DFT results

crystal  symmetry  case  functional  density of states within about 0.4 eV of the Fermi level [states/eV per atom]
GeSi4C4Sn  Cm, monoclinic  V_Si^{×} (site 3 of 4), 30 atoms per supercell  DFT-PBEsol  0.110